Computed values

r2SCAN+rVV10 gives a C atom (in C5H6F3O2; bonded to H, O and 2 C) of reacted trifluoroacetylacetone (enol) (turned into C5H6F3O2 (with H from the slab, on Si)) on H–Si(100)(2×1) with one Si–H bond per dimer atom (coverage 0.85 per nm²) (remark: other products may be lower) a bond length C-H of 1.10 Å, a bond length C-O of 1.43 Å, a shortest bond length C-C of 1.49 Å, a longest bond length C-C of 1.53 Å and a height above the adsorbate-free surface's top heavy atom of 2.5 Å.
ωB97M-V//r2SCAN+rVV10 predicts that the reaction O-H* + TiCl4 → O-TiCl3* + HCl on amorphous Al2O3 with 7.2 OH per nm² (1.11 nm² cell) (remark: not checked against measurements; one patch of a glass that a learned potential made; other bonds change too; the slab has a lower form) has a reaction energy (from the separated reactants to the adsorbed products) of -1.43 eV, a reaction energy (from the separated reactants to the separated products) of -1.02 eV and a desorption energy of the gaseous product of 0.42 eV.
PBEsol on HSE06 geometries predicts that a Nb_Si center in quartz (SiO2) in P3_221 (charge -1, spin 1, about C2 symmetry, nucleus: O with 1 Si at 1.58 Å and 1 Nb at 2.02 Å, 2.02 Å from the atom with the most spin, mean of 2 alike) has an isotropic ¹⁷O hyperfine coupling a of 2.49 MHz, an axial ¹⁷O hyperfine coupling b (A∥ = a + 2b) of 3.05 MHz, a quadrupole coupling eQVzz/h of ¹⁷O of -2.72 MHz and a net spin on the atom (in its Voronoi cell) of 0.114 electrons.
RPBE ΔSCF on r2SCAN+rVV10 geometries gives a surface Si atom (bonded to 4 Ni and Si, and to Cl of the adsorbate; 0.1 Å above the adsorbate-free surface's top heavy atom; one of 2 alike) beside reacted SnCl4 (split into Cl2Sn (on Ni and Si) and 2 × Cl (on Si)) on bare NiSi(010), in the setting Pnma, whose b is the shortest axis (coverage 0.89 per nm²) (remark: its lab check passed, but had no case like this; the thin slab distorts; the surface is metastable, as it has a lower form; other products may be lower) a core-level Si 2p3/2 binding energy (from the Fermi level, calibrated to one measured line) of 99.89 eV and a core-level Si 2p3/2 binding-energy shift (relative to the substrate's own line) of 0.22 eV.
ωB97M-V//ωB97X-D3(BJ) gives gaseous SnH3F (name: fluorotrihydridotin) a change in the cation's energy on relaxing from the neutral's geometry (the cation is rearranged) of -2.95 eV.
HSE06-D3(BJ)//r2SCAN+rVV10 predicts that the reaction GaCl3(g) + NH2* → NH(GaCl2)* + HCl(g) (exchange with a surface group; the two bonds swap partners) at a surface Ga atom on otherwise hydrogen-covered GaN(0001) surface (H on three top atoms in four, a neighbouring Ga bears H, 1.05 nm² cell) (remark: not checked against measurements; the surface rearranged as it relaxed) has an activation barrier (from the adsorbed state) of 1.77 eV, a transition-state energy (relative to the separated reactants) of -0.88 eV, a reverse barrier (from the adsorbed products) of 0.05 eV and an overall barrier (largest rise from any state to a later one, desorption included) of 2.10 eV.
DD-r2SCAN gives Li_Zn–V_In in InGaZnO4 in P2/m (with its cations ordered, on the In site with 6 O neighbours at a mean 2.19 Å, net spin 3 μB at charge +1 and 2 μB at charge 0) (remark: the same atoms are lower as another defect) a mass-weighted displacement ΔQ between the charge states (+1/0) of 3.23 amu^½ Å and a largest displacement of an atom between the charge states (+1/0) of 0.20 Å.
B2GP-PLYP-D3(BJ)//ωB97X-D3(BJ) predicts that the reaction CrO2Cl(NH2)(g) → CrO2(NH2)(g) + Cl(g) (remark: not checked against measurements; the double hybrid and the other functionals disagree; spin-contaminated) has a bond dissociation energy at 0 K of 5.49 eV.
ωB97M-V//ωB97X-D3(BJ) predicts that the gas-phase dissociative electron attachment e⁻ + Ge2 → Ge⁻ + Ge (parent molecule: digermanium) (remark: not checked against measurements; an atom's spin-orbit lowering may be too small) has a thermochemical threshold energy at 0 K of 1.44 eV.
r2SCAN predicts that wurtzite AlN with Y on 4.17% of the cation sites (stress-free, one quasi-random Al46Y2N48 cell) (remark: not checked against measurements) has a lattice constant a of 3.137 Å and a lattice constant c of 5.010 Å.
r2SCAN+rVV10 gives the reaction Si-O + H2 → Si-H + H-O of one molecule with one Si-O bond in vitreous Si2N2O (at one 1.68 Å bond picked for a low product, with the attacked Si bonded to 3 O and 1 N, and the leaving O to 2 Si at an angle of 89° to the bond, before the molecule comes) (remark: a learned potential made the glass) a Bader charge of the attacked Si of 3.18 e and a Bader charge of the leaving O of -1.63 e.
r2SCAN+rVV10 predicts that SiH3 adsorbed on bare anatase TiO2(101) (coverage 0.86 per nm², intact) (remark: a self-trapped state could be lower; the gap nearly closes, so it's sensitive to the cell and method) has a net Bader charge on the adsorbate of 0.86 e, a vacuum level shift on adsorption of -0.56 eV and a magnitude of the adsorbate's Hirshfeld spin moment of 0.00 μB.
ωB97X-D3(BJ) gives gaseous MoClBr3 (name: tribromochloromolybdenum) a Hirshfeld charge on the Mo atom of 0.52 e, a Hirshfeld charge on the Cl atom of -0.15 e, a Hirshfeld charge on each Br atom of -0.12 e, a Hirshfeld spin population on the Mo atom of 1.54, a Hirshfeld spin population on the Cl atom of 0.11 and a Hirshfeld spin population on each Br atom of 0.12.
PBE0-D3(BJ)//ωB97X-D3(BJ) predicts that ion-pair production in the gas phase (e + MgClI → MgI⁺ + Cl⁻ + e) (remark: not checked against measurements) has a thermochemical threshold energy at 0 K of 8.57 eV.
CCSD(T)//ωB97X-D3(BJ) gives the gas-phase dissociative electron attachment e⁻ + NHSiMe3 → SiMe3⁻ + NH (parent molecule: trimethylsilylaminyl radical) (remark: not checked against measurements) a thermochemical threshold energy at 0 K of 2.98 eV.
PBE0-D3(BJ)/SMD//B3LYP-D4 predicts that HF-mediated Si–N bond scission in aqueous solution at a SiH-NH vertex of the Si4(NH)6 cage (silicon nitride cluster model, H on the other vertices) (3 further explicit waters, etchant at 1 mol/L, an alternative to the lowest path found, direct path with no adduct) (remark: this method missed its lab check; the vibrations don't confirm a saddle; ωB97M-V's Si-N barriers are far below those from measured etch rates) has a Gibbs energy barrier at 25 °C (largest rise from the reactants or any minimum reached first) of 19.9 kJ/mol.
ωB97M-V/SMD//B3LYP-D4 predicts that the aqueous cleavage of the Ge-S bond of Ge(OH)3-SGeH3 (a cluster model of sulfur-passivated germanium) by HF with H3O⁺ (3 further explicit waters, etchant at 1 mol/L, its parts already together, associative path) (remark: this method missed its lab check) has an electronic energy of the product complex relative to the separated reactants of -27.9 kJ/mol.
HSE06 gives a W_Ga center in beta-Ga2O3 in C2/m (in its lowest form at each charge) (remark: not checked against measurements) a lowest principal value of the elastic dipole (positive if it expands the crystal) (charge +3, Fermi level at the valence band top) of 3.7 eV, a middle principal value of the elastic dipole (positive if it expands the crystal) (charge +3, Fermi level at the valence band top) of 10.7 eV and a highest principal value of the elastic dipole (positive if it expands the crystal) (charge +3, Fermi level at the valence band top) of 11.1 eV.
LAK on r2SCAN geometries gives GaAs (F-43m) with N on 6.25% of the As sites (1.4×10²¹ cm⁻³) (periodic array of neutral dopants, at the undoped r2SCAN lattice, no spin-orbit coupling) (remark: not checked against measurements) a number of free carriers per dopant in the host's bands of 0.00.
ωB97M-V/SMD//B3LYP-D4 predicts that the first transition state in the aqueous oxidation of the Si-Si bond of SiH(SiH3)(OH)-SiH3 (a cluster model of silicon) by peracetic acid (3 further explicit waters, etchant at 1 mol/L, multistep oxidation; at this point: Si-O forms and 2 H transfers) has a Si-Si Wiberg bond order (bond to the leaving group) of 0.94, an intrinsic atomic orbital charge on the central Si of 0.70 e, an intrinsic atomic orbital charge on the leaving Si of 0.31 e and a Si-O Wiberg bond order (forming bond) of 0.33.
one-shot HSE06 on r2SCAN+rVV10 orbitals and geometries gives a freestanding (011)-oriented monoclinic HfO2 (P21/c) thin film with a thickness of 8 cation layers (with 1 × (3 O replaced by 2 N) on each face per 37 Å² cell) (remark: not checked against measurements) a surface energy (mean of both faces, relative to the crystal and free NH3 and H2O at 0 K) of 3.61 J/m2, an energy relative to the bulk monoclinic (P21/c) phase and free NH3 and H2O at 0 K of 1049.5 meV per cation, an energy change from the bare film (per 3 O replaced by 2 N, taking up NH3 and giving off H2O, negative if favorable) of 4.640 eV and a change in ionisation energy from the bare film (from the bulk band edge, mean of both faces) of -0.41 eV.
r2SCAN+rVV10 gives polar orthorhombic (space group No. 29) HfO2 co-substituted with Gd (6.25% of cation sites) and Si (3.12% of cation sites) plus compensating O-site vacancies (1.56% of O sites) (stress-free, one quasi-random Hf29Gd2SiO63 cell, uniform polarization reversal with the polar and spacer layers swapping roles) (remark: includes an atom's hop to another site) a mean travel of the anions relative to the cations of 0.484 Å and an effective charge of an anion over its travel of -1.94 e.
optB88-vdW//r2SCAN+rVV10 gives the reaction MoO2Cl2 → MoOCl2* + O* at a full inhibitor layer of pyridine (bound by pyridine → C5H4N* + ½ H2; 4.7 per nm²) on bare tungsten(110) (1.48 nm² cell) (remark: not checked against measurements; the inhibitors move aside, over an unknown barrier; the top may be a constrained point on the way into the layer) a transition-state energy (relative to the separated reactants) of -0.33 eV and a shift of the transition-state energy by the inhibitor (inhibited less uninhibited surface, each at its best site) of 3.96 eV.
B2GP-PLYP-D3(BJ)//ωB97X-D3(BJ) gives the reaction In(SiH3)2(g) → In(SiH3)(g) + SiH3(g) (remark: not checked against measurements) a bond dissociation energy at 0 K of 1.23 eV.